Calculated properties

monoclinic Ga2O3, In incorporated on the Ga sublattice adjacent to Mg incorporated on the Ga sublattice, charge +1, spin 1, on the Ga site with 6 O at a mean 2.00 Å and the Ga site with 6 O at a mean 2.00 Å, about C1 symmetry, nucleus: Ga with 4 O at 1.81 to 1.91 Å, 3.65 Å from the atom with the most spin
functional: DD-PBE0 on HSE06 geometries
⁶⁹Ga nuclear quadrupole coupling eQV_zz/h: 32.8 MHz
Voronoi spin population of the atom: -0.005 electrons

wurtzite GaN in P63mc, Al on Ga's site next to interstitial F, charge 0, spin 1/2, about Cs symmetry, nucleus: Ga with 4 N at 1.88 to 1.95 Å, 1.88 Å from the atom with the most spin
functional: hybrid DFT (HSE06)
remark: this charge is never the stable one
⁶⁹Ga nuclear quadrupole coupling eQV_zz/h: 18.8 MHz
nuclear quadrupole coupling asymmetry η: 0.59
Voronoi spin population of the atom: -0.005 electrons
s-orbital spin population in the atom's PAW sphere: -0.006 electrons
integrated p spin density inside the atomic PAW sphere: -0.012 electrons
Nd↑ − Nd↓ in the atom's PAW sphere: 0.010 electrons